Calculated properties

- Pt8Au [Immm]: PET-OMAD-S (machine-learned potential) atomic volume 15.2 Å3/atom
- CuCr2Te4 [I41/amd], Fe-for-Cu substitution, site fraction 1/4: v2-sregTM max. atomic spin moment ms 3.196 μ_B
- Ta2Se [P4/nmm], nanosheet, 3-layer: LDA work function 3.94 eV
- Mg5HfAu6 [C2/m], (100) surface, 20.9 Å film: LDA density of states N(E) averaged over approximately EF ± 0.2 eV 0.396 states/eV per atom
- Ca4AuSnN2 [Amm2], (110) surface, 5.7 Å film: HSE06 ionisation energy 2.79 eV
- (100) BaAl2Sn2 surface [P4/nmm], thickness t = 10.1 Å: r2SCAN density of states N(E) averaged over approximately EF ± 0.2 eV 0.347 states/eV per atom
- Pt3Cu2Al10 [I4/mmm], Co substituting for Cu, 1 in 4: N12 density of states N(E) averaged over approximately EF ± 0.4 eV 0.391 states/eV per atom
- Ag6Mo2O7F3Cl [P3m1], H-for-O substitution (site 2 of 3), site fraction 1/14: LDA total spin magnetic moment of the cell 0.991 μ_B, max. atomic spin moment ms 0.768 μ_B
- TaRh5Ga4 [P4/mmm]: PBEsol density of states N(E) averaged over approximately EF ± 0.4 eV 0.378 states/eV per atom
- Sc4AsS3 [I4/mmm], neutral Sc-site vacancy (next to 1 As and 5 S), 32 atoms/cell: HSEsol density of states N(E) averaged over approximately EF ± 0.4 eV 0.335 states/eV per atom
- RhIn4 [P2/m], neutral In interstitial, 30 atoms/cell: r2SCAN density of states N(E) averaged over approximately EF ± 0.4 eV 0.470 states/eV per atom
- (110) SrMgLaIn surface [F-43m], thickness t = 14.0 Å: r2SCAN work function 3.20 eV
- Ga2Al3BAs6 [Pm], neutral Ga-site vacancy (site 1 of 2), 24-atom supercell, elemental reference states: MS-PBEl (remark: doubtful: it includes the strain energy of another functional's geometry) energy of formation 2.40 eV
- Ta2Mo4BC3 [Amm2]: r2SCAN mass per unit volume 11.41 g/cc, mean nearest-neighbour (NN) spacing 2.296 Å, lattice constant a 3.032 Å, b lattice parameter 8.892 Å, cell length c 8.554 Å, mean B NN distance 2.359 Å
- Mn8Si [I4/mmm]: r2SCAN density of states N(E) averaged over approximately EF ± 0.2 eV 1.123 states/eV per atom, VRH shear modulus G 101.9 GPa, polycrystalline Young's modulus (Hill) 273.4 GPa, second-order elastic constant C11 445.5 GPa, second-order elastic constant C12 165.2 GPa, second-order elastic constant C13 253.5 GPa
- NaLiBe2As2 [P-3m1]: r2SCAN theoretical minimum direct band gap 2.328 eV
- Zn6S5Se [C222], neutral S vacancy (site 1 of 3), 24-atom cell, from the pure elements: HSE06 energy of formation 4.00 eV
- Pt3PdSe8 [R-3m]: rVV10 ΔEf -0.30 eV per atom
- Ta2NbVN4 [P-6m2], Mn-for-vanadium substitution, site fraction 1/4: r2SCAN+rVV10 (remark: doubtful: the moment doesn't fit the electron count, so bands are partly filled on this k-mesh) total spin magnetic moment of the cell 1.293 μ_B, max. atomic spin moment ms 3.571 μ_B
- (100) NiCu surface [Pnma], thickness t = 3.5 Å: PBEsol work function 4.99 eV
- ZrGaSe [P4/nmm], neutral Se on the Ga site, 24 atoms/cell: PBEsol density of states N(E) averaged over approximately EF ± 0.4 eV 0.326 states/eV per atom
- CsCl-type ruthenium monoaluminide, Mo-for-Ru substitution, site fraction 1/16: MS1 (remark: doubtful: it includes the strain energy of another functional's geometry) substitution energy E_sub 1.32 eV
- AgLiCdSiS4 [I-4]: PET-OMAD-S+D3(BJ) (machine-learned potential) atomic volume 20.0 Å3/atom
- Ta3W5 [Im-3m], Nb substituting for Ta, 1 in 12: rMS-RPBEl density of states N(E) averaged over approximately EF ± 0.4 eV 0.535 states/eV per atom